NaYSeTe (I212121) by r²SCAN => volume 34 Å³ per atom
SbNO (Cc), +0.5% biaxial strain in the (001) plane by BEEF-vdW => energy relative to the unstrained cell 0.037 meV/atom, mean in-plane stress, positive in tension 0.144 GPa